Calculated properties

When Ni2NaS3 (R-3m) is calculated with r2SCAN, the formation energy is -0.67 eV/atom.